Computed values

wurtzite ZnO in P63mc, Cu on Zn's site next to In on Zn's site, charge +1, spin 1/2, about C1 symmetry, nucleus: Zn with 4 O at 1.94 to 2.00 Å, 3.34 Å from the atom with the most spin / DD-PBE0 on HSE06 geometries (remark: the isotropic part lacks core polarization) / isotropic part of the zinc-67 hyperfine coupling: -1.85 MHz / ⁶⁷Zn anisotropic hyperfine constant b (A∥ = a + 2b): 0.18 MHz
ZnGaInO<sub>4</sub> in P2/m, complex formed by a tungsten-for-indium substitution and a zinc antisite on the gallium site, Ga and Zn ordered in rows, charge 0, spin 1, on the In site with 6 O at a mean 2.19 Å, about Cs symmetry, nucleus: Zn with 4 O at 1.93 to 2.05 Å, 3.56 Å from the atom with the most spin, mean of 2 alike / r²SCAN on HSE06 geometries (remark: sensitive to the k-mesh; the isotropic part lacks core polarization) / isotropic part of the zinc-67 hyperfine coupling: 3.01 MHz / ⁶⁷Zn anisotropic hyperfine constant b (A∥ = a + 2b): 0.17 MHz